Calculated properties

Within SCAN0, Pd2Ge2SeS in #4 (remark: doubtful: it includes the strain energy of another functional's geometry) is found to have an enthalpy of mixing ΔH_mix from the Pca21 end members PdGeS and PdGeSe of 9.311 meV atom⁻¹.